DFT results

* RbKHgO in Imm2, #44: r2SCAN+rVV10 density of states effective mass for electrons 2.5 m₀, CB effective density of states at 300 K 9.8e+19 per cm³, energy separation between the two lowest conduction bands 2.37 eV, hole eff. mass 1.2 m₀, valence band DOS mass 3.2 m₀, effective density of states at the valence band edge at 300 K 1.5e+20 per cm³
* Mg3V4(PO4)6 in P-1, #2: r2SCAN+U density of states effective mass for electrons 24 m₀, CB effective density of states at 300 K 3e+21 per cm³, separation between the lowest conduction band and the next one of the same spin 0.01 eV, valence band DOS mass 20 m₀, effective density of states at the valence band edge at 300 K 2.2e+21 per cm³, energy separation to the next valence band of the same spin 0.02 eV
* CuNiF4 in Cmmm: r2SCAN+U density of states effective mass for electrons 1.3 m₀, CB effective density of states at 300 K 3.9e+19 per cm³, energy of the opposite-spin conduction band minimum above the CBM 2.61 eV, hole eff. mass 4.8 m₀, valence band DOS mass 7.4 m₀, effective density of states at the valence band edge at 300 K 5.1e+20 per cm³
* Rb2CaZn2O4 in C2/m, #12: r2SCAN density of states effective mass for electrons 0.37 m₀, CB effective density of states at 300 K 5.6e+18 per cm³, energy separation between the two lowest conduction bands 2.72 eV, hole eff. mass 3.3 m₀, valence band DOS mass 10 m₀, effective density of states at the valence band edge at 300 K 8.3e+20 per cm³
* SrNiCr2O8 in R-3, #148: r2SCAN+U density of states effective mass for electrons 13 m₀, CB effective density of states at 300 K 1.2e+21 per cm³, separation between the lowest conduction band and the next one of the same spin 0.00 eV, energy of the opposite-spin conduction band minimum above the CBM 0.02 eV, hole eff. mass 4.2 m₀, valence band DOS mass 9.0 m₀
* NaLi2AsS4 in Pmn21, #31: r2SCAN density of states effective mass for electrons 2.1 m₀, CB effective density of states at 300 K 7.8e+19 per cm³, energy separation between the two lowest conduction bands 0.00 eV, hole eff. mass 1.5 m₀, valence band DOS mass 1.6 m₀, effective density of states at the valence band edge at 300 K 4.8e+19 per cm³
* C14H8ClCrHgNO3 in P21: r2SCAN+rVV10 density of states effective mass for electrons 5.5 m₀, CB effective density of states at 300 K 3.3e+20 per cm³, energy separation between the two lowest conduction bands 0.00 eV, valence band DOS mass 22 m₀, effective density of states at the valence band edge at 300 K 2.5e+21 per cm³, E(VB) − E(VB−1) 0.00 eV
* Sn2VF6 in P-3m1: r2SCAN+U density of states effective mass for electrons 1.2 m₀, CB effective density of states at 300 K 3.2e+19 per cm³, separation between the lowest conduction band and the next one of the same spin 0.56 eV, energy separation to the next valence band of the same spin 0.00 eV
* Na3Ce2SmS6 in C2/m, #12: r2SCAN density of states effective mass for electrons 1.7 m₀, CB effective density of states at 300 K 5.5e+19 per cm³, separation between the lowest conduction band and the next one of the same spin 0.04 eV, energy of the opposite-spin conduction band minimum above the CBM 0.13 eV, hole eff. mass 47 m₀, valence band DOS mass 14 m₀
* BaCu2GeSe4 in I222, #23: r2SCAN+rVV10 density of states effective mass for electrons 0.37 m₀, CB effective density of states at 300 K 5.8e+18 per cm³, energy separation between the two lowest conduction bands 1.91 eV, hole eff. mass 0.53 m₀, valence band DOS mass 0.53 m₀, effective density of states at the valence band edge at 300 K 9.7e+18 per cm³
* Ba3Sc2Bi4 in C2/m, #12: r2SCAN+rVV10 density of states effective mass for electrons 4.5 m₀, CB effective density of states at 300 K 2.4e+20 per cm³, energy separation between the two lowest conduction bands 0.10 eV, hole eff. mass 0.87 m₀, valence band DOS mass 2.0 m₀, effective density of states at the valence band edge at 300 K 7.1e+19 per cm³
* Ca3C3Br2 in Cmcm, #63: r2SCAN density of states effective mass for electrons 0.74 m₀, CB effective density of states at 300 K 1.6e+19 per cm³, energy separation between the two lowest conduction bands 0.56 eV, hole eff. mass 1.9 m₀, valence band DOS mass 2.6 m₀, effective density of states at the valence band edge at 300 K 1e+20 per cm³
* Tm5As2O10Cl in C2/m: r2SCAN density of states effective mass for electrons 1.8 m₀, CB effective density of states at 300 K 6.1e+19 per cm³, energy separation between the two lowest conduction bands 0.52 eV, hole eff. mass 3.6 m₀, valence band DOS mass 7.0 m₀, effective density of states at the valence band edge at 300 K 4.7e+20 per cm³
* RbNaSn2Br6 in R3: r2SCAN+rVV10 density of states effective mass for electrons 1.9 m₀, CB effective density of states at 300 K 6.7e+19 per cm³, energy separation between the two lowest conduction bands 0.00 eV, hole eff. mass 0.33 m₀, valence band DOS mass 0.31 m₀, effective density of states at the valence band edge at 300 K 4.4e+18 per cm³
* Sr2Mg2P3 in C2/m, #12: r2SCAN density of states effective mass for electrons 0.92 m₀, CB effective density of states at 300 K 2.2e+19 per cm³, energy separation between the two lowest conduction bands 0.59 eV, hole eff. mass 0.70 m₀, valence band DOS mass 1.2 m₀, effective density of states at the valence band edge at 300 K 3.1e+19 per cm³
* K2ZnSi2O6 in C2221, #20: r2SCAN density of states effective mass for electrons 0.46 m₀, CB effective density of states at 300 K 7.9e+18 per cm³, energy separation between the two lowest conduction bands 1.38 eV, hole eff. mass 6.3 m₀, valence band DOS mass 6.5 m₀, effective density of states at the valence band edge at 300 K 4.2e+20 per cm³
* K3Si(NO3)F6 in P63/mmc, #194: r2SCAN density of states effective mass for electrons 5.7 m₀, CB effective density of states at 300 K 3.4e+20 per cm³, energy separation between the two lowest conduction bands 0.00 eV, hole eff. mass 5.3 m₀, valence band DOS mass 7.0 m₀, effective density of states at the valence band edge at 300 K 4.7e+20 per cm³
* Sr2Ag2NpS5 in C2/m, #12: r2SCAN density of states effective mass for electrons 13 m₀, CB effective density of states at 300 K 1.1e+21 per cm³, separation between the lowest conduction band and the next one of the same spin 0.00 eV, hole eff. mass 1.6 m₀, valence band DOS mass 2.2 m₀, effective density of states at the valence band edge at 300 K 8.2e+19 per cm³
* Cs2Np2VSe6 in C2/m, #12: r2SCAN+rVV10 density of states effective mass for electrons 8.2 m₀, CB effective density of states at 300 K 5.9e+20 per cm³, separation between the lowest conduction band and the next one of the same spin 0.00 eV, energy of the opposite-spin conduction band minimum above the CBM 1.02 eV, hole eff. mass 15 m₀, valence band DOS mass 7.3 m₀
* SrCCl in C2/m, #12: r2SCAN density of states effective mass for electrons 1.7 m₀, CB effective density of states at 300 K 5.5e+19 per cm³, energy separation between the two lowest conduction bands 1.16 eV, hole eff. mass 3.9 m₀, valence band DOS mass 6.0 m₀, effective density of states at the valence band edge at 300 K 3.7e+20 per cm³
* SrHgRe2O8 in C2/m, #12: r2SCAN+rVV10 density of states effective mass for electrons 2.8 m₀, CB effective density of states at 300 K 1.2e+20 per cm³, energy separation between the two lowest conduction bands 0.00 eV, hole eff. mass 7.5 m₀, valence band DOS mass 5.1 m₀, effective density of states at the valence band edge at 300 K 2.9e+20 per cm³
* MgPtNpO6 in P-31c, #163: r2SCAN density of states effective mass for electrons 10 m₀, CB effective density of states at 300 K 8.2e+20 per cm³, separation between the lowest conduction band and the next one of the same spin 0.00 eV, energy of the opposite-spin conduction band minimum above the CBM 0.09 eV, hole eff. mass 28 m₀, valence band DOS mass 22 m₀
* Cs3GaP2 in P21/c, #14: r2SCAN+rVV10 density of states effective mass for electrons 0.38 m₀, CB effective density of states at 300 K 6e+18 per cm³, energy separation between the two lowest conduction bands 0.17 eV, hole eff. mass 5.3 m₀, valence band DOS mass 4.2 m₀, effective density of states at the valence band edge at 300 K 2.2e+20 per cm³
* Ba2CaPbSe4 in P2/m, #10: r2SCAN+rVV10 density of states effective mass for electrons 0.71 m₀, CB effective density of states at 300 K 1.5e+19 per cm³, energy separation between the two lowest conduction bands 0.02 eV, hole eff. mass 0.82 m₀, valence band DOS mass 1.0 m₀, effective density of states at the valence band edge at 300 K 2.5e+19 per cm³